DFT results

When a substitutional Ni impurity at the Hf site (Ni_{Hf}) in baddeleyite-type HfO2 (charge -1, spin 1/2, about C1 symmetry, nucleus: O with 2 Hf at 2.01 to 2.08 Å and 1 Ni at 2.14 Å, 2.14 Å from the atom with the most spin) is calculated with PBEsol on HSE06 geometries (remark: the ground state is unsure), the isotropic ¹⁷O hyperfine coupling a is -58.2 MHz, the axial ¹⁷O hyperfine coupling b (A∥ = a + 2b) is -16.2 MHz, the quadrupole coupling eQVzz/h of ¹⁷O is -2.92 MHz and the net spin on the atom (in its Voronoi cell) is 0.104 electrons.
When the complex formed by a substitutional B impurity at the Si site and a substitutional N impurity at the O site (B_{Si}–N_{O}) in alpha-quartz SiO2 (charge 0, spin 1, about C1 symmetry, nucleus: O with 1 B at 1.42 Å and 1 Si at 1.59 Å, 2.45 Å from the atom with the most spin) is calculated with PBEsol on HSE06 geometries (remark: the ground state is unsure; HSE06, which gave the structure, may spread the hole too far), the isotropic ¹⁷O hyperfine coupling a is 0.14 MHz, the axial ¹⁷O hyperfine coupling b (A∥ = a + 2b) is -4.46 MHz, the quadrupole coupling eQVzz/h of ¹⁷O is -5.89 MHz and the net spin on the atom (in its Voronoi cell) is 0.057 electrons.